Calculated properties

1. GaAl$_3$Cu$_4$Se$_2$Te$_6$ in P1: DFT (r2SCAN) energy of mixing from Cu2Ga2SeTe3 and Cu2Al2SeTe3 in the Cm structure -1.030 meV/atom